Compound	Symmetry	Theory	κL along the highest-κL direction (HSE06, 300 K) [W/m-K]
walstromite (BaCa2Si3O9)	-	HSE06	2.28
ZnHfN2	P3m1, no. 156	HSE06	10.59